Calculated properties

gallium nitride (GaN) (space group P6_3mc), interstitial Li at the (0001) extrinsic stacking fault, charge state +1 by r²SCAN (remark: not checked against measurements) → ΔE_seg (most stable site in or adjacent to the polar fault vs. the side where the guest is lower in energy, < 0 if bound) -0.250 eV
bare Cu(111), reaction Zr(NMe2)4 → C8H23N4Zr* + H* (by C-H scission; Zr(NMe2)4 = tetrakis(dimethylamido)zirconium) at a full inhibitor layer of acetic acid (bound by AcOH → C2H3O2* + ½ H2; 6.7 per nm²), 1.48 nm² cell, gas at 10 Pa by transition-state theory on optB88-vdW//r2SCAN+rVV10 (remark: not checked against measurements; an unconfirmed saddle; assumes that the H is carried off; the inhibitors move aside, over an unknown barrier; with estimated vibrations) → log10 of net reaction events per site per second at 150 °C, disregarding competing reactions -9.1, log10 of net reaction events per site per second at 250 °C, disregarding competing reactions -8.2, log10 of net reaction events per site per second at 350 °C, disregarding competing reactions -7.6
the gas-phase dissociation Rh(NH2)(OAc)2⁺ → Rh(OAc)2 + NH2⁺ by ωB97M-V//ωB97X-D3(BJ) (remark: not checked against measurements) → dissociation energy at 0 K 4.92 eV
the gas-phase dissociative ionization e⁻ + ZnEt(SiMe3) → ZnEt⁺ + SiMe3 + 2 e⁻ by ωB97M-V//ωB97X-D3(BJ) (remark: not checked against measurements) → 0 K thermochemical threshold energy 9.88 eV
intermetallic Al3Ti (space group I4/mmm), unsupported 0.69-nm-thick nanosheet with (112) faces, made, D022 structure, 3 atomic layers by PBEsol on rescaled r2SCAN geometries (remark: not checked against measurements) → per-atom excess energy E_exc vs. bulk (0 K) 0.488 eV atom⁻¹, (E − E_bulk)/A at 0 K (A the nominal surface area) 1.72 J/m^2
adsorbed atomic H on Si-terminated, (112)-oriented tetragonal MoSi2 predosed with O to a coverage of 12.1 × 10¹⁴ atoms/cm², slab area 1.24 × 10⁻¹⁴ cm² per cell by rev-vdW-DF2 (remark: the surface itself rearranges; the layer has a lower arrangement that the search missed; may include a further rebuilding of the surface) → minimum adsorbate–surface H–Mo distance 1.78 Å, minimum adsorbate–surface H–Si distance 1.79 Å
EtCpH adsorbed on the Ir(211) surface, EtCpH: 1-ethylcyclopentadiene by RPBE//rev-vdW-DF2 (remark: the same calculation in rev-vdW-DF2 missed its lab check on binding energies) → G_ads (harmonic), 10 Pa, 200 °C -0.42 eV, G_ads (harmonic), 10 Pa, 300 °C -0.12 eV, G_ads (harmonic), 10 Pa, 400 °C 0.18 eV
Ni5Al3 (space group Cmmm), 0.2 at.% excess Al, with the a axis shorter than b by PBEsol + transition-state theory with r2SCAN vibrations (remark: the same calculation in r2SCAN missed its lab check on diffusion in compounds; a lower path may exist) → diffusion activation energy Q in the c direction at 300 °C for net transport of entire formula units (not tracer diffusion) 2.85 eV, common logarithm of the c-axis net-transport diffusivity (not the tracer value) of whole formula units in cm²/s at 100 °C -39.9, common logarithm of the c-axis net-transport diffusivity (not the tracer value) of whole formula units in cm²/s at 300 °C -26.8, common logarithm of the c-axis net-transport diffusivity (not the tracer value) of whole formula units in cm²/s at 400 °C -23.0
amorphous HfO2 with 6.7 OH per nm², reaction O-[C3H9Si]* + Hf(NMe2)4 → O-Hf(NMe2)3* + [C3H9Si]NMe2 (Hf(NMe2)4 = tetrakis(dimethylamido)hafnium) at a full inhibitor layer of (diethylamino)trimethylsilane (bound by SiMe3(NEt2) + H* → SiC3H9* + C4H11N; 2.5 per nm²), 1.19 nm² cell by r2SCAN+rVV10 (remark: not checked against measurements; one patch of a glass that a learned potential made; other bonds change too) → ΔE, separated reactants → adsorbed products -0.32 eV, ΔE_rxn (separated reactants → separated products) -0.12 eV
N_O defect in a-In-Ga-Zn-O with a cation ratio of In:Ga:Zn = 2:2:1, averaged over 4 defect sites whose anion is coordinated to 1 In and 2 Ga, electron chemical potential at the CBM, atomic reservoirs ½N2 and ½O2 by HSE06 (remark: a learned potential made the glass; not checked against measurements, and a related check on crystals missed; a single hole may be bound too weakly) → defect formation energy, q = 0 4.71 eV
H_i in a-InGaZnO4 (quench rate 270 K/ps) by HISS + transition-state theory with r2SCAN prefactors (remark: a learned potential made the glass; the activation energy is too high, to judge by measurements) → inter-sample standard deviation of the diffusivity activation energy, charge state +1, between 100 and 400 °C 0.17 eV
L12 TaIr3 by TASK (remark: not checked against measurements) → ballistic conductance per unit area across the (001) plane 0.561 ×10¹⁵ S/m², ballistic conductance per unit area across the (110) plane 0.533 ×10¹⁵ S/m², ballistic conductance per unit area across the (111) plane 0.545 ×10¹⁵ S/m², ballistic conductance per area, mean over all planes 0.546 ×10¹⁵ S/m²
a-SiO2 with an OH site density of 4.1 sites/nm², reaction O-[C3H9Si]* + HfCp2Cl2 → O-Hf(C5H5)2Cl* + [C3H9Si]Cl (HfCp2Cl2 = dichlorobis(cyclopentadienyl)hafnium) at a full inhibitor layer of (dimethylamino)trimethylsilane (bound by SiMe3(NMe2) + H* → SiC3H9* + C2H7N; 2.8 per nm²), less one molecule per cell,, 1.45 nm² surface unit cell, gas-phase pressure of 10 Pa by transition-state theory on optB88-vdW//r2SCAN+rVV10 (remark: not checked against measurements; a higher saddle may lie on the way; one patch of a glass that a learned potential made; the slab has a lower form; with estimated vibrations) → log10 of net reaction events per site per second at 150 °C, disregarding competing reactions -26.7, log10 of net reaction events per site per second at 250 °C, disregarding competing reactions -22.0, log10 of net reaction events per site per second at 350 °C, disregarding competing reactions -18.8
gaseous SiCl2(OiPr), name: dichloro(isopropoxo)silicon by ωB97X-D3(BJ) → center-to-ligand d_min(Si–Cl) 2.046 Å, longest center-to-ligand Si–Cl distance 2.063 Å, distance between the silicon and oxygen atoms 1.623 Å, angle subtended at Si by two Cl atoms 109 °, smallest angle subtended at silicon by its chlorine and oxygen neighbours 107 °, maximum Cl-Si-O angle 110 °
bare WC(0001), ending in W, bis(ethylcyclopentadienyl)ruthenium adsorbed, 0.88 nm² of surface per supercell by transition-state theory on r2SCAN+rVV10 (remark: not checked against measurements; crowded by its periodic images; the adsorbed molecule has a nearly broken bond) → molecular desorption activation energy from the local Arrhenius slope at 250 °C 3.41 eV, log10 of the attempt frequency for molecular desorption in s⁻¹ at 250 °C 18.9, log10 of the molecular desorption rate constant in s⁻¹ at 150 °C -21.7, log10 of the molecular desorption rate constant in s⁻¹ at 250 °C -13.9, log10 of the molecular desorption rate constant in s⁻¹ at 350 °C -8.7, log10 of the molecular desorption rate constant in s⁻¹ at 450 °C -4.9
interstitial C at the metastable form of the coincidence interface of C54 TiSi2(001) with N-terminated wurtzite AlN(000-1), 0.79 nm² per solute atom, 4:9 coincidence of surface unit cells, 0.1° in-plane rotation, strain in AlN of 2.5% and 1.9%, a-axis shortest and c-axis longest by PBEsol (remark: the same calculation in r2SCAN missed its lab check; an idealized interface, with no sites tried inside the AlN; the clean interface may be only metastable; the fracture surfaces are metastable; the conductor would break within itself first) → Rice-Wang change in cleavage work per impurity atom (negative when embrittling), impurity left on the TiSi2 side of the cleaved interface -0.38 eV
the gas-phase protolysis Al(CH3)3 + N2H4 → Al(NH2NH)(CH3)2 + CH4 by ωB97X-D3(BJ) → Al-N distance (new bond, first product) 1.84 Å, MBO of the newly formed Al–N bond in product 1 1.37, Hirshfeld stockholder charge on the first product's aluminum atom 0.52 e, length of the newly formed H–C bond in the second product 1.10 Å, MBO(H–C) for the new bond in the second product 1.00
beryllium-doped GaAs (F-43m) with a dopant concentration of 8.1×10²⁰ atoms/cm³ (3.7% of the gallium replaced), periodic dopants in charge state q = 0, undoped lattice parameters from r2SCAN, w/o SOC by LAK on r2SCAN geometries (remark: not checked against measurements) → E_F depth below E_V (undoped host in the RBA, same hole density p) 0.247 eV, N(E_F) of the undoped host with rigid bands at the same hole concentration 5.2e+21 per eV per cm³
c-BN, F_i center, charge state -1 by HSE06 → direction-independent on-site spring constant k of fluorine 31.0 eV/Å²
C54 TiSi2 (space group Fddd), chromium–vacancy pair moving on the titanium sublattice, path: the lowest for long-range travel along one line by PBEsol (remark: a rival form or path lies close; not checked against measurements) → lowest eigenvalue of the saddle-point elastic dipole tensor relative to the orientation-averaged ground state (positive for lattice expansion) -2.7 eV, intermediate principal value of the saddle-point elastic dipole tensor relative to the orientation-averaged ground state (positive = expansive) 8.9 eV, largest eigenvalue of ΔP_ij = P_ij(saddle) − ⟨P_ij(ground state)⟩ averaged over orientations (positive for lattice expansion) 18.2 eV
Ge dangling bond back-bonded to two Ge and one O near the HfO2/Ge(001) interface, 0.4 Å into the Ge from interface 2, the lower (001) face of Ge against HfO2, total charge +1, reaction: Ge-H + H on an anion → bare Ge + H2 by HSE06 (remark: one path at one site in one model; the bonds that change differ from those named; may include a change elsewhere in the stack; the end differs between HSE06 and r2SCAN; not checked against measurements) → relative energy of the final state (zero = isolated neutral dangling bond + H2 gas + hole at E_V of Ge) -0.05 eV
gaseous Co(NO), name: nitrosylcobalt by r2SCAN-D4//ωB97X-D3(BJ) (remark: not checked against measurements; a ground state's spin is unsure; lacks the spin-orbit correction; a species has a lower electronic state than the one used) → E(neutral) − E(anion) with both at the neutral equilibrium geometry 0.81 eV
amorphous OsSi (a-OsSi), prepared by the melt-quenching technique by r2SCAN on PBEsol geometries (remark: not fully relaxed; a learned potential made the glass) → rough relative contribution of osmium to the PDOS at the Fermi level 92 %, rough relative contribution of silicon to the PDOS at the Fermi level 8 %
gas-phase dissociative ionization e⁻ + Ir(OMe)2 → Ir(OMe) + OCH3⁺ (rearranged) + 2 e⁻ by PBE0-D3(BJ)//ωB97X-D3(BJ) (remark: not checked against measurements; a ground state's spin is unsure) → 0 K thermochemical threshold energy 10.85 eV
(2×1)-reconstructed Si(100) surface with each dimer atom capped by a single H, etch step (*Si)2(*SiH)SiBr + HF(g) → (*Si)2SiBrF + *SiH2 (HF breaking the Si-Si dimer bond), simulation box with 1.18 nm² in-plane area by rev-vdW-DF2//r2SCAN+rVV10 (remark: r2SCAN+rVV10 missed its lab check on barriers) → activation energy from the adsorbed state 1.62 eV, ΔE_TS vs. isolated reactants 1.30 eV, backward activation energy E_a,b 2.37 eV
yttrium-doped tetragonal ZrO2 (P42/nmc) with a dopant cation fraction of 6.25%, compensating oxygen vacancies at a site fraction of 1.56% and the dopants filling neighboring cation planes one by one along the polar phase's c direction, unstrained Zr30Y2O63 supercell by HSE06 (remark: the same calculation in r2SCAN+rVV10 missed its lab check) → ⟨ε^S⟩, static relative permittivity 43.0, minimum principal value of the static relative permittivity tensor at fixed strain 20.7, intermediate principal static dielectric constant (strain-clamped) 52.7, highest principal static k value at fixed strain 55.7
clean Mo(110) surface, O atom (in CH3O; bonded to C, and to 3 Mo of the surface) of reacted MeOH (split into CH3O (on Mo) and H (on Mo)), coverage = 0.89/nm2 by r2SCAN ΔSCF on r2SCAN+rVV10 geometries (remark: not checked against measurements; other products may be lower) → core-level O 1s binding-energy shift (relative to O bonded to H and C in gaseous MeOH, after adding the adsorbate-free surface's work function) -2.27 eV, initial-state part of the O 1s shift (relative to O bonded to H and C in gaseous MeOH, after adding the adsorbate-free surface's work function) 2.26 eV, final-state (screening) part of the O 1s shift (relative to O bonded to H and C in gaseous MeOH, after adding the adsorbate-free surface's work function) -4.53 eV
uncovered (0001) face of alpha-phase Al2O3, reaction H2S → SH* + H* (dissociative adsorption), slab model with a 1.37 nm² lateral cell by RPBE//r2SCAN+rVV10 (remark: r2SCAN+rVV10 missed its lab check on barriers) → activation energy from the adsorbed state 0.09 eV, energy of the transition state above the separated reactants -0.41 eV, ΔE‡_rev 0.58 eV
HF-induced cleavage of the Si–H bond in a Si(OSiH3)3-H cluster representing native silicon oxide in water, 3 additional explicit water molecules, 1 M etchant, associative mechanism by DLPNO-CCSD(T)/CBS//B3LYP-D4 plus ωB97M-V/SMD solvation (remark: this method missed its lab check) → Δ‡G at 25 °C (greatest increase from the reactants or any preceding local minimum) 95.3 kJ mol⁻¹, log10 k (Eyring, per bond, k in s⁻¹, 25 °C, 1 M etchant) -3.9
outward diffusion of N at the Rh(111) surface, the most weakly bound atom of an adsorbed layer of 5.3 N atoms/nm² (3 per cell), with the others left on the surface, from its most stable site 2.15 to 4.3 Å deep to that up to 2.15 Å deep by BEEF-vdW on rescaled rev-vdW-DF2 geometries (remark: not checked against measurements) → overall activation energy (no ZPE) 1.41 eV
the gas-phase dissociation ZnBr2⁺ → ZnBr⁺ + Br by ωB97M-V//ωB97X-D3(BJ) (remark: not checked against measurements) → dissociation energy at 0 K 1.67 eV
gas-phase dissociative ionization e⁻ + MeC≡CMe → CH3CCCH2 + H⁺ + 2 e⁻, parent molecule: 2-butyne by CCSD(T)//ωB97X-D3(BJ) → 0 K thermochemical threshold energy 17.46 eV